With DFT-r2SCAN, we obtain for Yb2LuNbO6 (P21/c) a formation enthalpy of -3.40 eV atom⁻¹.

With DFT-r2SCAN, we obtain for rhombohedral actinium germanide AcGe$_{3}$ (R$\bar{3}$m) a magnetization M of 0.00 μ_B/atom.

With DFT-r2SCAN, we obtain for monoclinic barium nickel platinum oxide Ba$_{2}$NiPtO$_{6}$ (P2$_{1}$/m) a crystal density of 7.19 g/cm3, an E$_{hull}$ (compound itself excluded from the hull) of 8 meV atom⁻¹ and an E$_{coh}$ per atom of 4.99 eV atom⁻¹.

Calculations on orthorhombic TiGe$_{2}$O$_{6}$ (Pbcn) with DFT-HSE06 yield a theoretical E$_{g}$^dir of 4.27 eV and a theoretical electronic band gap E$_{g}$ with SOC included of 4.22 eV.

With r2SCAN+U, we obtain for nickel(II) orthosilicate spinel a crystal density of 5.32 g/cm3 and an E$_{hull}$ (compound itself excluded from the hull) of -7 meV atom⁻¹. In the lab, Ni2SiO4 (Fd-3m) shows a density of 5.35 g/cm³ (spinel).

With r2SCAN+U+rVV10, we obtain for NiV2O6 (C2/c) a magnetization M of 0.00 μ_B/atom.

Calculations on the (10-10) surface of ThCo2Be3Al6 (P6/mmm) (no spin) with DFT-r2SCAN yield an E$_{surf}$ of 1.66 J m⁻².

Calculations on orthorhombic lithium strontium copper arsenide LiSr$_{2}$CuAs$_{2}$ (Pmmn) with DFT-r2SCAN yield an ε$_{elec}$ from r2SCAN of 9.17.

Calculations on the (301) facet of triclinic potassium lead molybdenum sulfide KPb$_{12}$MoS$_{14}$ (P1) with r2SCAN+rVV10 yield an E$_{surf}$ of 0.42 J m⁻².

Calculations on triclinic aluminum iridium tungsten oxide Al$_{7}$IrW$_{12}$O$_{48}$ (P1) with DFT-HSE06 yield a theoretical E$_{g}$^dir of 1.70 eV.

With DFT-r2SCAN, we obtain for rhombohedral thallium iridium oxide Tl$_{5}$Ir$_{3}$O$_{14}$ (R$\bar{3}$m) a magnetization M of 0.00 μ_B/atom.

Calculations on monoclinic PdSi$_{23}$O$_{48}$ (C2) with DFT-r2SCAN yield a V/N of 12.8 Å3/atom.

Calculations on Sr5LaV2O7N3 (P21) with DFT-r2SCAN yield a bulk modulus of 73 GPa.

With DFT-r2SCAN, we obtain for orthorhombic W$_{3}$BC (Cmcm) a formation enthalpy of -0.14 eV atom⁻¹.

Calculations on orthorhombic copper tantalum molybdenum oxide CuTa$_{12}$Mo$_{11}$O$_{48}$ (Fmm2) with r2SCAN+U yield a crystal density of 7.85 g/cm3 and an E$_{hull}$ (compound itself excluded from the hull) of 41 meV atom⁻¹.

With DFT-r2SCAN, we obtain for monoclinic MoSb$_{2}$O$_{8}$ (P2$_{1}$) a modulus of elasticity in shear of 77 GPa and a Young's modulus E of 185 GPa.

With DFT-r2SCAN, we obtain for monoclinic IrLaBaH$_{6}$Te (P2/m) a V/N of 15.8 Å3/atom.

Calculations on the (31$\bar{4}$2) facet of rhombohedral Sr$_{6}$P$_{3}$N (R$\bar{3}$) with r2SCAN+rVV10 yield an E$_{surf}$ of 0.71 J m⁻².

With DFT-r2SCAN, we obtain for the (113) facet of monoclinic MoWTeSe$_{3}$ (Cm) (remark: may be polar) an E$_{surf}$ of 0.60 J m⁻².

With DFT-r2SCAN, we obtain for La4AlN3 (P63/mmc) a crystal density of 5.96 g/cm3, an E$_{hull}$ (compound itself excluded from the hull) of 117 meV atom⁻¹, an E$_{coh}$ per atom of 5.37 eV atom⁻¹ and an electronic density of states at the Fermi level N(E$_{F}$) of 0.36 per eV per atom.

Calculations on monoclinic Ti$_{2}$HfCN$_{2}$ (C2/m) with DFT-r2SCAN yield a V/N of 10.5 Å3/atom.

With DFT-r2SCAN, we obtain for tetragonal W$_{4}$O$_{11}$Te$_{2}$ (I4/mmm) a modulus of elasticity in shear of 61 GPa and a Young's modulus E of 155 GPa.

With r2SCAN+rVV10, we obtain for cubic potassium thallium tin sulfide K$_{3}$TlSnS$_{4}$ (P$\bar{4}$3n) a bulk modulus of 26 GPa.

With DFT-r2SCAN, we obtain for rhombohedral magnesium hafnium boride MgHfB$_{3}$ (R$\bar{3}$m) a V/N of 11.0 Å3/atom.